First-principles data

gas-phase dissociation SnMe3(NHMe) → SnMe2(NHMe) + CH3 / CCSD(T)//ωB97X-D3(BJ) (remark: not checked against measurements) / energy required to break the bond at T = 0 K: 2.87 eV
gas-phase dissociation Rh(allyl)(CO)2 → Rh(allyl)(CO) + CO / CCSD(T)//ωB97X-D3(BJ) (remark: not checked against measurements) / energy required to break the bond at T = 0 K: 1.90 eV
gas-phase dissociation SbCl2(NEt2) → SbCl2 + NEt2 / CCSD(T)//ωB97X-D3(BJ) (remark: not checked against measurements) / energy required to break the bond at T = 0 K: 2.48 eV
the gas-phase dissociation WCl5(NHtBu) → WCl5 + NHtBu / PBE0-D3(BJ)//ωB97X-D3(BJ) (remark: not checked against measurements) / energy required to break the bond at T = 0 K: 2.16 eV
the gas-phase dissociation La(NMe2)2(OH) → La(NMe2)2 + OH / B2GP-PLYP-D3(BJ)//ωB97X-D3(BJ) (remark: not checked against measurements) / energy required to break the bond at T = 0 K: 5.14 eV
the gas-phase dissociation V(NtBu)H3 → V(NtBu)H2 + H / ωB97M-V//ωB97X-D3(BJ) (remark: not checked against measurements) / energy required to break the bond at T = 0 K: 2.21 eV
PH2(NiPr2) → PH2 + NiPr2 (gas phase) / ωB97M-V//ωB97X-D3(BJ) (remark: not checked against measurements) / energy required to break the bond at T = 0 K: 2.77 eV
gas-phase dissociation SbCl3(SMe2) → SbCl2(SMe2) + Cl / PBE0-D3(BJ)//ωB97X-D3(BJ) (remark: not checked against measurements) / energy required to break the bond at T = 0 K: 3.43 eV
gas-phase dissociation Sc(NH2)(OiPr)2 → Sc(OiPr)2 + NH2 / r²SCAN-D4//ωB97X-D3(BJ) (remark: not checked against measurements) / energy required to break the bond at T = 0 K: 4.04 eV
the gas-phase dissociation Mn(CF3)(CO)4 → Mn(CO)4 + CF3 / r²SCAN-D4//ωB97X-D3(BJ) (remark: not checked against measurements; a ground state's spin is unsure) / energy required to break the bond at T = 0 K: 2.59 eV
the gas-phase dissociation WCl5(py) → WCl5 + pyridine, py: pyridine / ωB97M-V//ωB97X-D3(BJ) (remark: not checked against measurements) / energy required to break the bond at T = 0 K: 1.31 eV
gas-phase dissociation TeMe(OtBu) → Te(OtBu) + CH3 / r²SCAN-D4//ωB97X-D3(BJ) (remark: not checked against measurements) / energy required to break the bond at T = 0 K: 2.03 eV
gas-phase dissociation SiMe3(NEtMe) → SiMe3 + NEtMe / CCSD(T)//ωB97X-D3(BJ) (remark: not checked against measurements) / energy required to break the bond at T = 0 K: 4.10 eV
gas-phase dissociation CrO2(OH)(OtBu) → CrO(OH)(OtBu) + O / B2GP-PLYP-D3(BJ)//ωB97X-D3(BJ) (remark: not checked against measurements; the double hybrid and the other functionals disagree; spin-contaminated) / energy required to break the bond at T = 0 K: 6.18 eV
gas-phase dissociation W(OMe)3 → W(OMe)2 + OCH3 / CCSD(T)//ωB97X-D3(BJ) (remark: not checked against measurements; a ground state's spin is unsure) / energy required to break the bond at T = 0 K: 3.64 eV
the gas-phase dissociation V(SMe)4 → V(SMe)3 + SMe / ωB97M-V//ωB97X-D3(BJ) (remark: not checked against measurements) / energy required to break the bond at T = 0 K: 2.33 eV